Simulation summary

Cu2HgIn2S5 (P1, No. 1), substitutional aluminum on the indium site (site 1 of 2), 1-in-8 replacement; PET-MAD-S 1.6 (machine-learned potential); ΔE_sub: -1.21 eV
Nb2CuAl3 (R-3m, No. 166), substitutional silicon on the aluminum site, 1-in-12 replacement; r2SCAN-L; theoretical energy separation between the highest filled and lowest empty states: 0.000 eV
K2NbRuO6 (Fm-3m, No. 225), neutral vacant oxygen site, 30-atom cell, μi = μi(pure element); rMS-RPBEl (remark: doubtful: it includes the strain energy of another functional's geometry); formation energy: 2.77 eV
W2MoGe2Si4 (I4mm); SevenNet-l3i5 (machine-learned potential); atomic volume: 14.3 Å³/atom